HSE06+SOC predicts that AlSb/InAs0.6875Sb0.3125 on AlSb(001) has a valence-band offset (AlSb minus InAs₀.₆₈₇₅Sb₀.₃₁₂₅) of -0.142 eV and a computed band gap of InAs₀.₆₈₇₅Sb₀.₃₁₂₅ of 0.089 eV. r²SCAN+rVV10 with HSE06 band edges gives the R-3m GeSb₂Te₄(0001)/I4₁/a CaZnF₄(001) interface (remark: this method missed its lab check) a conduction-band offset (GeSb₂Te₄ minus CaZnF₄) of -2.02 eV.